First-principles data

| crystal | symmetry | system | method | remark | result |
|---|---|---|---|---|---|
| BeCdZn2S4 | Cm | Se substituting for S (site 1 of 8), 1 in 16 | r²SCAN+rVV10 | doubtful: it includes the strain energy of another functional's geometry | substitution energy 0.5 eV |
| Zr3HfO | Pm-3m, cubic | - | SCAN | - | volume 18 Å³ per atom |
| In4NP2As | Cm, monoclinic | (010) slab, film thickness 4.0 Å | r²SCAN | - | electron affinity 3.6 eV |
| InPd2Np2 | P4/mbm, tetragonal | Cd_In, sublattice concentration 1/6 | rVV10 | not the ground state; doubtful: it includes the strain energy of another functional's geometry | substitution energy 0.1 eV |
| Al3V2 | P4132, cubic | (001) slab, film thickness 10.0 Å | r²SCAN+D3(BJ)-ATM | - | surface energy 2.0 J/m² |
| Cu4Sc2YMg | R-3m, rhombohedral | neutral Y_Mg, 32-atom supercell, elemental reference states | optPBE-vdW | doubtful: it includes the strain energy of another functional's geometry | formation energy 0.4 eV |
| CaLiCl3 | R3c, rhombohedral | neutral V_Ca, 40-atom supercell, elemental reference states | GGA-PBEsol | - | formation energy 9.8 eV |
| Zn2Mg2S3Te | Cm, monoclinic | (010) slab, film thickness 10.0 Å | HSE | - | ionization energy 6.4 eV |